Calculated properties

Within DFT-r2SCAN, orthorhombic Fe3IrPt4 (Pmma) is found to have a formation energy of -0.24 eV/atom.
Experiment gives WO2 (P21/c) a formation enthalpy of -570 kJ/mol (298 K). monoclinic tungsten(IV) oxide was studied in r²SCAN+U, where its formation energy equals -1.98 eV/atom.
Within DFT-r2SCAN, Sr3Pt4Zn7 (C2/m) is found to have a formation energy of -0.62 eV/atom.
Cr6C3N (C2/m) was studied in DFT-r2SCAN, where its formation energy equals -0.11 eV/atom.